DFT results

Pb2SnSTeSe in Cmcm / HSE06 (remark: doubtful: the cell and its end members may not have kept one structure) / energy of mixing from Pb2SnSSe2 and Pb2SnSTe2 in the I4/mmm structure: 14.39 meV/atom